Calculated properties

With an optimally tuned hybrid (PBE-based, with a spin-orbit correction), we obtain for stannite Cu$_2$ZnSiTe$_4$ [I$\bar{4}$2m, tetragonal] an offset of the lowest direct gap above the band gap, calculated with the optimally tuned hybrid of 0.11 eV.
With an optimally tuned hybrid (PBE-based, with a spin-orbit correction), we obtain for monoclinic Sr$_2$SiO$_4$ an offset of the lowest direct gap above the band gap, calculated with the optimally tuned hybrid of 0.03 eV.
With an optimally tuned hybrid (PBE-based, with a spin-orbit correction), we obtain for β-Ga2O3 [C2/m] an offset of the lowest direct gap above the band gap, calculated with the optimally tuned hybrid of 0.00 eV.
With an optimally tuned hybrid (PBE-based, with a spin-orbit correction), we obtain for Ba$_7$W$_4$O$_{19}$ [C2/m, monoclinic] an offset of the lowest direct gap above the band gap, calculated with the optimally tuned hybrid of 0.08 eV.
Calculations on Ti$_3$GeO$_8$ [Cmmm, orthorhombic] with an optimally tuned hybrid (PBE-based, with a spin-orbit correction) yield an offset of the lowest direct gap above the band gap, calculated with the optimally tuned hybrid of 0.00 eV.
Calculations on monoclinic Mg$_2$B$_2$O$_5$ with an optimally tuned hybrid (PBE-based) yield an offset of the lowest direct gap above the band gap, calculated with the optimally tuned hybrid of 0.05 eV, a tuned fraction of short-range exact exchange of 38.4 % and a WF spread Ω for the orbital used to tune the hybrid of 0.79 Å².
Calculations on Pb$_4$SiS$_6$ [Cc, monoclinic] with an optimally tuned hybrid (PBE-based, with a spin-orbit correction) yield an offset of the lowest direct gap above the band gap, calculated with the optimally tuned hybrid of 0.23 eV.
Calculations on chalcopyrite ZnSiAs$_2$ with an optimally tuned hybrid (PBE-based, with a spin-orbit correction) yield an offset of the lowest direct gap above the band gap, calculated with the optimally tuned hybrid of 0.00 eV.
With an optimally tuned hybrid (PBE-based, with a spin-orbit correction), we obtain for Li3AsO4 [Pmn21] an offset of the lowest direct gap above the band gap, calculated with the optimally tuned hybrid of 0.12 eV.
Calculations on CuBe$_2$GaTe$_4$ [I$\bar{4}$2m, tetragonal] with an optimally tuned hybrid (PBE-based, with a spin-orbit correction) yield an offset of the lowest direct gap above the band gap, calculated with the optimally tuned hybrid of 0.70 eV.
With an optimally tuned hybrid (PBE-based, with a spin-orbit correction), we obtain for PbTi3O7 [P21/m] an offset of the lowest direct gap above the band gap, calculated with the optimally tuned hybrid of 0.36 eV.
With an optimally tuned hybrid (PBE-based, with a spin-orbit correction), we obtain for Al$_3$AsSe$_3$ [Cm, monoclinic] an offset of the lowest direct gap above the band gap, calculated with the optimally tuned hybrid of 0.00 eV.
With an optimally tuned hybrid (PBE-based, with a spin-orbit correction), we obtain for Ag3AsS4 [Pmn21] an offset of the lowest direct gap above the band gap, calculated with the optimally tuned hybrid of 0.00 eV.
With an optimally tuned hybrid (PBE-based, with a spin-orbit correction), we obtain for ordered In$_{0.75}$Al$_{0.25}$Sb [P$\bar{4}$3m, cubic] an offset of the lowest direct gap above the band gap, calculated with the optimally tuned hybrid of 0.00 eV.
With an optimally tuned hybrid (PBE-based, with a spin-orbit correction), we obtain for chalcopyrite BeGeAs$_2$ an offset of the lowest direct gap above the band gap, calculated with the optimally tuned hybrid of 0.42 eV.
Calculations on Ba3Zr2O7 [I4/mmm] with an optimally tuned hybrid (PBE-based, with a spin-orbit correction) yield an offset of the lowest direct gap above the band gap, calculated with the optimally tuned hybrid of 0.12 eV.